O(2×1)/Mo(110) with threefold-hollow adsorption at θ_O = 0.5, intact adsorbed MoCl5, adsorption density 0.89 nm⁻² by r2SCAN on r2SCAN+rVV10 geometries (remark: partly dissociated, with a bond stretched by over 18%; at best metastable, as a reacted form is lower) -> work function with the adsorbate 5.50 eV